Simulation summary

Ti2In5, (100) thin film, approx. thickness 10 Å, Ga instead of the outermost In by DFT (r2SCAN) (remark: doubtful) -> workfunction 4.2 eV
Ba2CuN2 (No. 139), neutral O interstitial, cell size N_atoms = 25 by DFT (LDA) -> DOS within ~0.4 eV of EF 0.569 states/eV per atom
In4GaB3Sb8 (No. 156) by hybrid DFT (HSE06) -> calculated electronic band gap 0.0 eV
Hg2GeTe4 (No. 42) by DFT (r2SCAN) -> conduction-band effective mass 0.09 m_e